Relaxed structures from a DFT study of Al on La's site next to Zr on La's site in La2O3 (P-3m1)

They can include metastable forms and reference structures, such as a clean host or a free molecule. Learned potentials proposed many of the starting structures, and made any amorphous part.

A periodic cell (AlLa46O72Zr, charge +1), relaxed in HSE06:
120
Lattice="0 13.5758 0 11.757 -6.7879 0 0 -6.7879 -12.2783" pbc="T T T"
O 5.914 -7.888 -11.464
O 9.736 -1.17 -11.497
O 2.004 -1.11 -11.462
O 9.824 -7.944 -11.441
Al 2.03 -5.601 -11.389
O 0.423 -4.777 -11.357
O 7.753 -4.597 -11.423
O 11.748 -4.481 -11.384
O 5.79 -1.191 -11.403
O 7.867 2.226 -11.385
O 3.925 2.315 -11.332
O 1.959 6.168 -11.34
La 7.851 -9.058 -10.758
La 7.806 -2.303 -10.753
La 5.721 -5.672 -10.673
La 9.778 -5.667 -10.75
O 3.432 -4.793 -10.671
La 3.81 -2.391 -10.66
La 0.062 -2.321 -10.724
La 1.945 1.14 -10.744
La 5.891 1.092 -10.734
La 9.904 1.084 -10.723
La 0.011 4.651 -10.73
La 3.892 4.656 -10.706
O 9.965 -10.263 -9.322
O 5.85 -3.46 -9.262
O 1.918 3.628 -9.316
O 7.901 -6.823 -9.191
O 11.714 -6.797 -9.248
O 9.709 -3.394 -9.234
O 11.379 -0.194 -9.172
O 7.841 -0.077 -9.249
O 3.914 -0.049 -9.189
O 5.966 3.429 -9.188
O 4.259 -7.077 -9.096
O 1.758 -2.968 -9.112
La 3.902 -4.64 -7.796
La 3.959 2.263 -7.761
La 9.852 -7.856 -7.68
La 7.819 -4.535 -7.689
La 11.718 -4.468 -7.701
La 5.831 -1.169 -7.701
La 1.96 -1.123 -7.681
La 9.727 -1.098 -7.688
La 7.847 2.27 -7.684
La 1.949 5.626 -7.72
La 5.924 5.609 -7.671
La 0.005 9.094 -7.735
O 3.92 -2.394 -7.054
O 5.921 1.105 -7.094
O 1.929 1.227 -7.137
O 1.934 7.89 -7.114
O 5.881 -5.67 -7.003
O 9.809 -5.607 -6.999
O 7.757 -2.296 -6.986
O 11.703 -2.24 -6.994
O 9.782 1.19 -6.98
O 3.9 4.503 -7.032
O 7.979 4.5 -6.993
O 11.732 -9.041 -6.94
O 3.951 2.24 -5.421
O 9.863 -7.842 -5.18
O 3.901 -4.655 -5.244
O 7.817 -4.529 -5.207
O 2.032 -1.11 -5.197
O 5.798 -1.15 -5.221
O 9.708 -1.082 -5.159
O 0.024 2.323 -5.211
O 7.816 2.303 -5.167
O 1.932 5.62 -5.234
O 5.939 5.597 -5.157
O 0.025 9.041 -5.245
La 2.009 1.18 -4.669
La 5.895 -5.702 -4.577
La 9.81 -5.58 -4.559
La 3.904 -2.424 -4.649
La 0.052 -2.272 -4.575
La 7.762 -2.28 -4.572
La 11.663 -2.199 -4.613
La 5.846 1.125 -4.633
La 9.805 1.202 -4.576
La 3.914 4.476 -4.642
La 7.968 4.573 -4.589
La 1.922 7.871 -4.594
O 5.793 -3.396 -3.061
O 9.813 -3.399 -3.078
O 9.886 3.453 -3.097
O 0.033 6.765 -3.059
O 1.999 10.173 -3.088
O 0.17 0.112 -2.962
O 3.922 0.443 -2.999
O 2.346 3.183 -3.031
O 5.496 3.162 -2.979
O 7.918 6.828 -3.024
O 7.628 0.068 -2.925
O 3.903 6.608 -2.936
Zr 3.957 2.283 -1.832
La 1.976 -1.004 -1.587
La 0.1 2.221 -1.576
La 9.782 5.655 -1.564
La 7.864 -4.565 -1.517
La 9.819 -1.155 -1.546
La 5.866 -1.072 -1.537
La 7.72 2.188 -1.499
La 2.017 5.636 -1.538
La 5.773 5.592 -1.494
La 0.005 9.088 -1.519
La 3.92 9.097 -1.504
O 7.775 4.476 -0.997
O 9.907 -5.615 -0.873
O 7.82 -2.271 -0.932
O 3.854 -2.182 -0.889
O 9.768 1.147 -0.935
O 2.293 1.332 -0.889
O 0.046 4.452 -0.943
O 1.967 7.923 -0.886
O 5.863 7.877 -0.881
O 0.101 11.393 -0.884
O 5.51 1.319 -0.79
O 3.898 4.122 -0.794

A periodic cell (AlLa46O72Zr, charge -1), relaxed in HSE06:
120
Lattice="0 13.5758 0 11.757 -6.7879 0 0 -6.7879 -12.2783" pbc="T T T"
Al 1.96 -5.739 -11.671
O 0.451 -4.809 -11.478
O 3.468 -4.809 -11.477
O 5.911 -7.945 -11.427
O 7.796 -4.547 -11.364
O 11.677 -4.505 -11.369
O 9.766 -1.157 -11.427
O 1.96 -1.09 -11.44
O 7.88 2.241 -11.364
O 4 2.283 -11.369
O 9.853 -7.965 -11.346
O 5.823 -1.177 -11.346
O 1.96 6.103 -11.312
La 1.96 1.226 -10.801
La 7.831 -9.067 -10.739
La 5.749 -5.706 -10.718
La 9.767 -5.673 -10.719
La 0.096 -2.375 -10.749
La 3.824 -2.375 -10.749
La 7.846 -2.28 -10.739
La 5.909 1.115 -10.719
La 9.928 1.082 -10.718
La 0.078 4.602 -10.75
La 3.841 4.602 -10.75
O 10.045 -10.324 -9.299
O 5.632 -3.536 -9.299
O 1.96 3.503 -9.267
O 7.784 -6.786 -9.209
O 9.746 -3.42 -9.201
O 0.009 0.018 -9.174
O 3.91 0.018 -9.174
O 7.893 0.002 -9.209
O 5.93 3.368 -9.201
O 4.192 -6.945 -9.12
O 1.96 -3.071 -9.118
O 11.484 -0.157 -9.12
La 1.96 5.665 -7.765
La 9.838 -7.915 -7.706
La 7.803 -4.562 -7.695
La 3.893 -4.507 -7.679
La 11.736 -4.52 -7.72
La 1.96 -1.103 -7.706
La 5.839 -1.127 -7.706
La 9.795 -1.133 -7.712
La 7.874 2.226 -7.695
La 3.941 2.268 -7.72
La 5.881 5.655 -7.712
La 0.026 9.069 -7.679
O 9.767 -5.662 -7.067
O 7.771 -2.309 -7.093
O 5.909 1.126 -7.067
O 7.905 4.479 -7.093
O 11.738 -9.053 -6.971
O 5.823 -5.621 -6.959
O 3.939 -2.265 -6.971
O 1.96 1.201 -7.046
O 9.853 1.167 -6.959
O 0.015 4.514 -7.037
O 3.904 4.514 -7.038
O 1.96 7.901 -7.029
O 9.762 -7.924 -5.293
O 11.749 -4.526 -5.288
O 5.914 -1.136 -5.293
O 3.927 2.262 -5.288
O 1.96 5.634 -5.289
O 7.78 -4.516 -5.244
O 1.96 -1.094 -5.234
O 9.773 -1.135 -5.242
O 7.897 2.272 -5.244
O 5.904 5.653 -5.242
O 3.846 -4.492 -5.102
O 0.074 9.084 -5.102
La 5.838 -5.653 -4.557
La 9.775 -5.654 -4.619
La 7.828 -2.275 -4.617
La 11.74 -2.275 -4.63
La 1.96 1.145 -4.618
La 5.901 1.134 -4.619
La 9.838 1.134 -4.557
La 3.937 4.513 -4.631
La 7.848 4.513 -4.617
La 1.96 7.81 -4.584
La 11.735 -8.954 -4.541
La 3.941 -2.166 -4.541
O 11.467 -6.68 -3.217
O 4.209 0.108 -3.217
O 9.821 -3.429 -3.081
O 1.96 3.306 -3.083
O 5.856 3.359 -3.081
O 0.023 6.666 -3.093
O 3.896 6.666 -3.093
O 5.873 -3.318 -3.014
O 7.846 0.019 -3.024
O 9.803 3.47 -3.014
O 7.83 6.807 -3.024
O 1.96 10.593 -2.725
La 0 2.162 -1.694
La 3.919 2.162 -1.694
La 5.953 -1.082 -1.577
La 1.96 5.609 -1.566
La 9.723 5.706 -1.577
La 7.84 -4.531 -1.522
La 9.856 -1.154 -1.523
La 7.837 2.257 -1.522
La 5.821 5.634 -1.523
La 0.036 9.165 -1.459
La 3.884 9.165 -1.459
Zr 1.96 -1.515 -1.257
O 1.96 0.747 -1.192
O 1.96 7.885 -0.987
O 7.892 -2.272 -0.88
O 3.916 -2.04 -0.932
O 9.823 1.13 -0.893
O 0.016 4.401 -0.88
O 3.904 4.401 -0.88
O 7.784 4.516 -0.88
O 5.853 7.918 -0.893
O 0.003 11.536 -0.932
O 9.835 -5.606 -0.845
O 5.842 1.182 -0.845

A periodic cell (AlLa46O72Zr, charge +1), relaxed in DD-r2SCAN (22.5% exact exchange):
120
Lattice="0 13.59 0 11.7693 -6.795 0 0 -6.795 -12.2225" pbc="T T T"
O 9.834 -7.952 -11.388
O 5.915 -7.888 -11.418
O 7.764 -4.596 -11.374
O 5.798 -1.188 -11.355
O 9.753 -1.165 -11.443
O 2.004 -1.119 -11.413
Al 2.034 -5.607 -11.336
O 0.431 -4.785 -11.302
O 11.758 -4.486 -11.329
O 7.877 2.232 -11.333
O 3.927 2.317 -11.282
O 1.96 6.182 -11.287
La 7.854 -9.062 -10.708
La 9.786 -5.673 -10.702
La 0.062 -2.324 -10.677
La 7.815 -2.3 -10.705
La 1.948 1.135 -10.688
La 5.896 1.098 -10.684
La 9.913 1.087 -10.675
La 0.012 4.654 -10.683
La 3.9 4.659 -10.659
La 5.731 -5.675 -10.623
O 3.433 -4.799 -10.625
La 3.818 -2.39 -10.613
O 9.958 -10.263 -9.272
O 1.921 3.612 -9.275
O 7.887 -6.823 -9.163
O 11.735 -6.82 -9.215
O 5.859 -3.451 -9.227
O 9.732 -3.388 -9.198
O 3.909 -0.054 -9.166
O 7.86 -0.069 -9.216
O 5.954 3.446 -9.169
O 4.242 -7.072 -9.051
O 1.769 -2.995 -9.061
O 11.417 -0.179 -9.114
La 3.89 -4.639 -7.779
La 9.86 -7.876 -7.655
La 7.822 -4.54 -7.66
La 11.73 -4.471 -7.682
La 5.837 -1.171 -7.678
La 1.957 -1.126 -7.652
La 9.741 -1.103 -7.654
La 3.954 2.273 -7.748
La 7.86 2.274 -7.666
La 1.946 5.646 -7.703
La 0.007 9.094 -7.706
La 5.925 5.623 -7.641
O 5.923 1.111 -7.087
O 1.928 1.225 -7.117
O 1.935 7.902 -7.071
O 5.88 -5.667 -6.981
O 9.817 -5.62 -6.982
O 3.924 -2.388 -7.029
O 7.767 -2.297 -6.962
O 11.72 -2.246 -6.969
O 9.787 1.189 -6.952
O 3.898 4.51 -7.012
O 7.977 4.507 -6.972
O 11.74 -9.052 -6.911
O 3.951 2.244 -5.406
O 9.863 -7.858 -5.152
O 3.902 -4.646 -5.217
O 7.826 -4.535 -5.182
O 2.028 -1.112 -5.169
O 5.806 -1.146 -5.2
O 0.021 2.321 -5.19
O 7.82 2.306 -5.151
O 1.932 5.629 -5.208
O 0.019 9.05 -5.21
O 9.726 -1.089 -5.133
O 5.937 5.607 -5.135
La 2.01 1.182 -4.653
La 5.893 -5.702 -4.554
La 3.91 -2.416 -4.625
La 11.683 -2.207 -4.588
La 5.85 1.131 -4.624
La 3.913 4.482 -4.627
La 7.962 4.575 -4.563
La 1.927 7.883 -4.567
La 9.82 -5.592 -4.541
La 0.046 -2.274 -4.549
La 7.773 -2.28 -4.546
La 9.807 1.198 -4.547
O 9.822 -3.406 -3.062
O 9.874 3.445 -3.071
O 1.996 10.188 -3.067
O 5.807 -3.394 -3.049
O 0.153 0.103 -2.961
O 3.926 0.438 -2.99
O 2.335 3.19 -3.02
O 5.504 3.169 -2.975
O 0.03 6.771 -3.036
O 7.906 6.827 -3.008
O 7.657 0.066 -2.931
O 3.907 6.638 -2.936
Zr 3.962 2.287 -1.818
La 9.828 -1.154 -1.552
La 1.981 -1.007 -1.591
La 0.102 2.225 -1.58
La 9.795 5.664 -1.569
La 7.871 -4.563 -1.522
La 5.868 -1.069 -1.545
La 7.737 2.2 -1.51
La 2.015 5.639 -1.543
La 5.787 5.606 -1.504
La 0.005 9.094 -1.521
La 3.921 9.102 -1.507
O 7.785 4.486 -0.997
O 9.918 -5.618 -0.877
O 7.823 -2.268 -0.938
O 3.859 -2.182 -0.896
O 9.776 1.148 -0.935
O 2.3 1.336 -0.887
O 0.045 4.454 -0.946
O 1.968 7.927 -0.888
O 5.869 7.89 -0.885
O 0.102 11.404 -0.889
O 5.514 1.327 -0.796
O 3.904 4.124 -0.801

A periodic cell (AlLa46O72Zr, charge -1), relaxed in DD-r2SCAN (22.5% exact exchange):
120
Lattice="0 13.59 0 11.7693 -6.795 0 0 -6.795 -12.2225" pbc="T T T"
Al 1.962 -5.737 -11.61
O 5.908 -7.939 -11.371
O 0.458 -4.808 -11.419
O 3.466 -4.808 -11.419
O 1.962 -1.09 -11.39
O 9.785 -1.144 -11.371
O 9.862 -7.961 -11.289
O 7.803 -4.54 -11.302
O 11.692 -4.503 -11.318
O 5.831 -1.166 -11.289
O 4.001 2.292 -11.318
O 7.89 2.256 -11.302
O 1.962 6.125 -11.253
La 7.836 -9.062 -10.678
La 5.755 -5.698 -10.665
La 9.78 -5.667 -10.664
La 0.093 -2.363 -10.695
La 3.83 -2.363 -10.695
La 7.857 -2.268 -10.678
La 5.913 1.128 -10.664
La 9.938 1.097 -10.665
La 1.962 1.223 -10.744
La 0.079 4.612 -10.701
La 3.845 4.612 -10.701
O 10.032 -10.309 -9.25
O 7.783 -6.784 -9.174
O 5.661 -3.514 -9.25
O 9.776 -3.399 -9.167
O 0.024 0.014 -9.151
O 3.899 0.014 -9.151
O 7.91 0.011 -9.174
O 5.916 3.396 -9.167
O 1.962 3.501 -9.218
O 4.175 -6.927 -9.063
O 1.962 -3.086 -9.068
O 11.518 -0.132 -9.063
La 9.847 -7.922 -7.682
La 7.807 -4.555 -7.672
La 3.89 -4.507 -7.65
La 11.756 -4.508 -7.691
La 1.962 -1.096 -7.672
La 5.846 -1.127 -7.682
La 9.811 -1.123 -7.677
La 7.886 2.24 -7.672
La 3.937 2.287 -7.691
La 1.962 5.698 -7.74
La 5.882 5.672 -7.677
La 0.033 9.084 -7.65
O 9.782 -5.659 -7.054
O 7.785 -2.299 -7.068
O 5.911 1.136 -7.053
O 7.908 4.495 -7.068
O 1.962 1.208 -7.013
O 0.022 4.531 -7.004
O 3.902 4.531 -7.004
O 1.962 7.923 -6.983
O 11.748 -9.052 -6.944
O 5.832 -5.616 -6.932
O 3.945 -2.258 -6.944
O 9.861 1.179 -6.932
O 9.77 -7.922 -5.267
O 11.763 -4.519 -5.256
O 5.923 -1.128 -5.267
O 3.93 2.276 -5.256
O 7.794 -4.51 -5.225
O 1.962 -1.089 -5.211
O 9.788 -1.125 -5.212
O 7.899 2.285 -5.225
O 1.962 5.66 -5.245
O 5.905 5.67 -5.212
O 3.853 -4.484 -5.076
O 0.071 9.106 -5.076
La 9.785 -5.65 -4.604
La 7.84 -2.267 -4.591
La 11.757 -2.267 -4.602
La 1.962 1.145 -4.582
La 5.908 1.145 -4.604
La 3.936 4.528 -4.602
La 7.853 4.528 -4.591
La 11.749 -8.955 -4.514
La 5.848 -5.645 -4.53
La 3.943 -2.16 -4.514
La 9.845 1.15 -4.53
La 1.962 7.842 -4.544
O 11.495 -6.679 -3.206
O 4.199 0.116 -3.206
O 9.821 -3.419 -3.066
O 1.962 3.33 -3.065
O 5.872 3.376 -3.066
O 0.014 6.705 -3.062
O 3.91 6.706 -3.062
O 5.89 -3.324 -3.004
O 7.853 0.031 -3.016
O 9.804 3.472 -3.004
O 7.84 6.826 -3.016
O 1.962 10.6 -2.728
La 0.004 2.173 -1.687
La 3.92 2.173 -1.687
La 5.956 -1.073 -1.574
La 1.962 5.623 -1.566
La 9.737 5.722 -1.574
La 7.85 -4.52 -1.521
La 9.862 -1.143 -1.522
La 7.842 2.275 -1.521
La 5.831 5.652 -1.522
La 0.03 9.171 -1.467
La 3.893 9.17 -1.467
Zr 1.962 -1.511 -1.256
O 1.962 0.759 -1.182
O 1.962 7.901 -0.988
O 7.895 -2.26 -0.877
O 3.92 -2.038 -0.946
O 9.828 1.142 -0.89
O 0.012 4.416 -0.881
O 3.911 4.416 -0.881
O 7.798 4.535 -0.877
O 5.865 7.937 -0.89
O 0.003 11.553 -0.945
O 9.848 -5.6 -0.844
O 5.845 1.195 -0.844

A periodic cell (AlLa46O72Zr, charge +1), relaxed in r2SCAN:
120
Lattice="0 13.632 0 11.8057 -6.816 0 0 -6.816 -12.2535" pbc="T T T"
O 9.785 -1.168 -11.474
O 9.863 -7.976 -11.419
O 5.932 -7.912 -11.446
Al 2.039 -5.624 -11.36
O 7.788 -4.611 -11.402
O 11.795 -4.501 -11.358
O 5.817 -1.191 -11.385
O 2.01 -1.123 -11.441
O 7.901 2.239 -11.361
O 0.429 -4.798 -11.325
O 3.94 2.324 -11.309
O 1.966 6.198 -11.309
La 7.878 -9.091 -10.733
La 9.816 -5.691 -10.728
La 0.06 -2.33 -10.703
La 7.841 -2.306 -10.73
La 1.954 1.139 -10.713
La 5.915 1.1 -10.709
La 9.943 1.091 -10.701
La 0.014 4.668 -10.709
La 3.91 4.673 -10.685
La 5.75 -5.692 -10.648
O 3.445 -4.813 -10.644
La 3.832 -2.396 -10.639
O 9.987 -10.292 -9.296
O 5.879 -3.46 -9.251
O 1.926 3.624 -9.299
O 7.913 -6.846 -9.185
O 11.77 -6.842 -9.24
O 9.761 -3.397 -9.22
O 3.922 -0.058 -9.189
O 7.885 -0.073 -9.242
O 5.976 3.458 -9.19
O 4.255 -7.098 -9.074
O 1.769 -3.004 -9.083
O 11.45 -0.181 -9.138
La 3.903 -4.653 -7.798
La 3.968 2.28 -7.771
La 9.89 -7.9 -7.675
La 7.847 -4.554 -7.683
La 11.766 -4.484 -7.703
La 5.855 -1.176 -7.699
La 1.963 -1.129 -7.673
La 9.771 -1.107 -7.675
La 7.885 2.282 -7.687
La 5.944 5.639 -7.662
La 1.953 5.663 -7.725
La 0.007 9.123 -7.73
O 5.942 1.113 -7.106
O 1.934 1.23 -7.136
O 1.941 7.926 -7.093
O 5.898 -5.684 -7
O 9.848 -5.637 -7.001
O 3.936 -2.397 -7.046
O 7.791 -2.304 -6.978
O 11.757 -2.253 -6.985
O 9.818 1.193 -6.971
O 3.91 4.522 -7.031
O 8.002 4.521 -6.986
O 11.775 -9.08 -6.928
O 3.964 2.25 -5.421
O 9.894 -7.881 -5.162
O 3.914 -4.662 -5.231
O 7.85 -4.549 -5.197
O 5.825 -1.151 -5.214
O 2.033 -1.115 -5.182
O 0.021 2.328 -5.205
O 7.844 2.312 -5.165
O 1.939 5.648 -5.224
O 0.019 9.078 -5.228
O 9.755 -1.092 -5.144
O 5.956 5.625 -5.148
La 2.017 1.186 -4.664
La 5.912 -5.718 -4.564
La 9.85 -5.607 -4.551
La 3.921 -2.424 -4.633
La 0.046 -2.283 -4.559
La 7.797 -2.289 -4.556
La 11.721 -2.214 -4.597
La 5.868 1.133 -4.635
La 9.839 1.203 -4.558
La 3.925 4.496 -4.639
La 7.986 4.587 -4.571
La 1.932 7.909 -4.577
O 5.825 -3.409 -3.059
O 9.849 -3.417 -3.072
O 9.907 3.455 -3.082
O 2.002 10.213 -3.079
O 0.157 0.107 -2.963
O 3.938 0.436 -3.001
O 2.341 3.202 -3.033
O 5.525 3.18 -2.986
O 0.032 6.796 -3.045
O 7.931 6.851 -3.014
O 7.676 0.068 -2.933
O 3.918 6.657 -2.938
Zr 3.976 2.295 -1.823
La 9.856 -1.157 -1.559
La 5.886 -1.071 -1.551
La 1.987 -1.008 -1.597
La 0.102 2.232 -1.585
La 9.826 5.683 -1.575
La 7.895 -4.578 -1.528
La 7.761 2.206 -1.515
La 5.805 5.624 -1.511
La 2.023 5.657 -1.549
La 0.006 9.121 -1.527
La 3.933 9.129 -1.513
O 0.044 4.469 -0.951
O 7.81 4.5 -1.001
O 9.948 -5.635 -0.88
O 7.846 -2.275 -0.94
O 3.87 -2.189 -0.899
O 9.807 1.152 -0.938
O 2.306 1.34 -0.887
O 5.887 7.914 -0.887
O 1.974 7.951 -0.888
O 0.103 11.439 -0.893
O 5.533 1.33 -0.795
O 3.916 4.14 -0.801

A periodic cell (AlLa46O72Zr, charge -1), relaxed in r2SCAN:
120
Lattice="0 13.632 0 11.8057 -6.816 0 0 -6.816 -12.2535" pbc="T T T"
Al 1.968 -5.755 -11.638
O 5.927 -7.963 -11.396
O 0.457 -4.822 -11.445
O 3.479 -4.822 -11.445
O 11.729 -4.514 -11.351
O 1.968 -1.094 -11.417
O 9.814 -1.146 -11.396
O 4.012 2.302 -11.351
O 9.893 -7.985 -11.317
O 7.828 -4.554 -11.333
O 5.848 -1.169 -11.318
O 7.914 2.262 -11.333
O 1.968 6.138 -11.284
La 1.968 1.229 -10.77
La 7.863 -9.092 -10.703
La 5.774 -5.714 -10.691
La 9.812 -5.683 -10.691
La 0.092 -2.372 -10.722
La 3.843 -2.372 -10.722
La 7.879 -2.276 -10.703
La 5.929 1.133 -10.691
La 9.967 1.102 -10.691
La 0.076 4.627 -10.722
La 3.86 4.627 -10.722
O 10.063 -10.343 -9.277
O 5.678 -3.527 -9.277
O 7.808 -6.803 -9.194
O 9.808 -3.411 -9.193
O 0.023 0.019 -9.172
O 3.913 0.019 -9.172
O 7.933 0.013 -9.194
O 5.933 3.406 -9.193
O 1.968 3.511 -9.244
O 4.188 -6.947 -9.085
O 1.968 -3.097 -9.091
O 11.554 -0.131 -9.085
La 1.968 5.714 -7.761
La 9.877 -7.945 -7.704
La 7.832 -4.571 -7.692
La 3.902 -4.521 -7.674
La 11.793 -4.524 -7.71
La 1.968 -1.098 -7.697
La 5.865 -1.129 -7.704
La 9.84 -1.127 -7.698
La 7.909 2.245 -7.692
La 3.948 2.292 -7.71
La 5.901 5.689 -7.698
La 0.033 9.111 -7.674
O 9.812 -5.675 -7.068
O 7.809 -2.308 -7.086
O 5.929 1.141 -7.068
O 7.932 4.508 -7.086
O 11.784 -9.081 -6.965
O 3.958 -2.265 -6.965
O 1.968 1.211 -7.028
O 0.021 4.544 -7.023
O 3.915 4.545 -7.023
O 1.968 7.947 -7.003
O 5.85 -5.633 -6.949
O 9.892 1.183 -6.949
O 9.8 -7.948 -5.282
O 11.8 -4.534 -5.265
O 5.941 -1.131 -5.282
O 3.941 2.282 -5.265
O 1.968 5.677 -5.262
O 7.818 -4.526 -5.235
O 1.968 -1.093 -5.23
O 9.817 -1.129 -5.224
O 7.924 2.29 -5.235
O 5.924 5.687 -5.224
O 3.865 -4.499 -5.09
O 0.071 9.133 -5.09
La 9.816 -5.67 -4.611
La 7.863 -2.274 -4.6
La 11.794 -2.274 -4.612
La 1.968 1.145 -4.587
La 5.926 1.146 -4.611
La 3.948 4.543 -4.612
La 7.878 4.542 -4.6
La 1.968 7.866 -4.555
La 11.787 -8.983 -4.527
La 5.864 -5.663 -4.54
La 3.955 -2.167 -4.527
La 9.877 1.153 -4.54
O 11.535 -6.708 -3.214
O 4.206 0.108 -3.214
O 9.851 -3.43 -3.071
O 1.968 3.345 -3.07
O 5.89 3.386 -3.071
O 0.014 6.724 -3.073
O 3.922 6.724 -3.073
O 5.905 -3.33 -3.009
O 7.874 0.026 -3.02
O 9.837 3.486 -3.009
O 7.868 6.842 -3.02
O 1.968 10.642 -2.74
La 0.003 2.186 -1.694
La 3.933 2.186 -1.694
La 5.972 -1.079 -1.577
La 1.968 5.643 -1.571
La 9.769 5.737 -1.577
La 7.875 -4.535 -1.527
La 9.89 -1.147 -1.528
La 7.866 2.281 -1.527
La 5.851 5.669 -1.528
La 0.029 9.199 -1.476
La 3.907 9.199 -1.476
Zr 1.968 -1.499 -1.275
O 1.968 0.763 -1.192
O 1.968 7.928 -0.992
O 7.92 -2.269 -0.877
O 3.926 -2.043 -0.938
O 9.86 1.146 -0.896
O 0.011 4.43 -0.883
O 3.924 4.43 -0.883
O 7.822 4.547 -0.877
O 5.882 7.962 -0.896
O 0.01 11.589 -0.938
O 9.88 -5.618 -0.848
O 5.862 1.198 -0.848
